First-principles data

CoNiZn2 (Fm-3m) by PBEsol → second-order elastic constant C44 133.5 GPa, isotropic Poisson ratio (VRH) 0.317, longitudinal sound speed in the polycrystalline material 5.575 km/s, S-wave velocity of the polycrystalline material 2.887 km/s, Debye temperature ΘD from the average sound velocity 427.8 K
V3W2Al (P4/mmm) by PET-OMat-S (machine-learned potential) → enthalpy of formation -0.12 eV per atom
Ni5Ga2Si (I4/mmm) by r2SCAN → enthalpy of formation -0.34 eV per atom
K6MnTe4 (P6_3mc), gallium-on-manganese substitution, 1 out of 4 by PBE0 → calculated widest DOS gap near the Fermi level EF 1.349 eV, total spin magnetic moment of the cell 16 μ_B, largest single-site spin moment (m_max) 4.614 μ_B
Ta2Nb(10-10) slab (P-3m1), slab thickness = 16.1 Å by SCAN → electronic density of states near the Fermi level (within about 0.2 eV) 1.345 states/eV per atom
ScNiAl (P31m), neutral nickel vacancy (9-fold site), supercell size: 27 atoms, reference: pure elements by LDA (remark: doubtful: it includes the strain energy of another functional's geometry) → ΔEf 1.61 eV
RbH3O2 (Cmc21), Cs substituting for Rb, 1 in 6 by r2SCAN → energy of substitution 0.07 eV
ReGe5N6O3 (P1), far pair by HSE06 → lattice parameter a 7.532 Å, cell length b 7.654 Å, cell length c 7.850 Å, d_min(Re–Re) 5.101 Å
Hf4NbC2N3(110) slab (I4mm), slab thickness = 9.0 Å by r2SCAN → mean nearest-neighbour distance 2.161 Å, extent of the slab's atomic coordinates along the surface normal 6.968 Å, minimum distance between any two atoms 2.038 Å
Ca2IrPt3Al4 (C222), Si substituting for Al (site 1 of 3), 1 in 12 by r2SCAN → energy of substitution 0.36 eV
Fe2PtPd (P4/mmm) by HSE06 → electronic density of states near the Fermi level (within about 0.2 eV) 0.392 states/eV per atom, spin polarization ratio near the Fermi energy -48.87 %, largest single-site spin moment (m_max) 3.442 μ_B
Ba2ZrRhO6 (Fm-3m), hafnium-on-zirconium substitution, 1 out of 4 by HSE06 (remark: doubtful) → total spin magnetic moment of the cell 2 μ_B, largest single-site spin moment (m_max) 0.688 μ_B
NbTi2SnS8 (C2), sheet, 1 layer by r²SCAN+D3(BJ) → cleaving energy 0.38 J m-2
21R-SiC, bismuth-on-silicon substitution (site 2 of 7), Bi doping level: 4.76% by rev-vdW-DF2 (remark: doubtful) → total spin magnetic moment of the cell 0.360 μ_B, largest single-site spin moment (m_max) 0.039 μ_B
Ca6PdAu5(010) slab (Cmmm), slab thickness = 15.1 Å by HISS → vacuum work function 2.89 eV
DyTiGe, slab model of the (001) surface, film thickness ~8 Å by PBEsol+SOC → electronic density of states near the Fermi level (within about 0.2 eV) 2.454 states/eV per atom, largest single-site spin moment (m_max) 4.505 μ_B, largest single-atom μ_orb (magnitude) 2.951 μ_B
ordered Ti2Ge0.5Si0.5 (P4/mcc), neutral germanium vacancy, simulation box of 24 atoms by LDA → electronic density of states near the Fermi level (within about 0.4 eV) 0.851 states/eV per atom
YZr2Ga9 (P4/mmm), neutral gallium vacancy (site 3 of 4), simulation box of 24 atoms by HSE06 → electronic density of states near the Fermi level (within about 0.4 eV) 0.299 states/eV per atom
ordered Sr0.25Ca0.75O3 (C2) by HSE06 → average distance between Sr and its 12 nearest neighbours 2.750 Å, average distance between Ca and its 12 nearest neighbours 2.679 Å
CoPtNi3Al3 (Pm), neutral Al-on-Ni antisite (site 2 of 3), 24-atom cell, from the pure elements by HSE06 (remark: doubtful: it includes the strain energy of another functional's geometry) → ΔEf -0.06 eV
Au3Ag3Al2 (P-62m) by HSE06 → electronic density of states near the Fermi level (within about 0.4 eV) 0.184 states/eV per atom
Y4Po3Te (Pm-3m) by PET-MAD-S 1.6 (machine-learned potential) → atomic volume 31.0 A^3/atom
hcp Au (P63/mmc), (11-20) surface, 5.7 Å film by PBEsol → vacuum work function 5.19 eV; vs experiment: Au (phase not stated): work function = 5.1 eV (measured in UHV)
SrI2 (R-3m), selenium-on-iodine substitution (site 2 of 2), 1 out of 16 by r²SCAN+D4 → total spin magnetic moment of the cell 1 μ_B, largest single-site spin moment (m_max) 0.491 μ_B
ordered Zr3In0.25Al0.75 (P4/mmm), neutral interstitial aluminum, simulation box of 32 atoms by r2SCAN → electronic density of states near the Fermi level (within about 0.4 eV) 0.820 states/eV per atom
Na2MgSnSe4 (I-4) by MS1 → directionally averaged hole effective mass (harmonic mean) 0.677 m_0
YbHgSn(11-20) slab (P6_3mc), slab thickness = 9.6 Å by r2SCAN (remark: doubtful: the cells may differ in a second way, such as a distortion that only some of them made, so their differences needn't come from the stated change) → vacuum work function 4.10 eV
Ti3WAl2C2 (P3m1), zirconium-on-titanium substitution (site 2 of 3), 1 out of 12 by r²SCAN+SOC → energy of substitution 0.49 eV
MgCu2SiS2TeSe (Cm) by HSE06 → average distance between Se and its 4 nearest neighbours 2.446 Å, average distance between Te and its 4 nearest neighbours 2.600 Å
BaAu3Si(11-20) slab (R3m), slab thickness = 6.8 Å by HSE06 (remark: doubtful: the cells may differ in a second way, such as a distortion that only some of them made, so their differences needn't come from the stated change) → electronic density of states near the Fermi level (within about 0.2 eV) 0.581 states/eV per atom
YCuSe2 (P21/c), Sc substituting for Y, 1 in 8 by HISS → calculated widest DOS gap near the Fermi level EF 2.253 eV, calculated HOMO-LUMO gap 2.253 eV
Ag2NiGaF8(010) slab (Cmmm), slab thickness = 11.1 Å by r²SCAN+rVV10 (remark: doubtful: it includes the strain energy of another functional's geometry) → E_surf 0.30 J m-2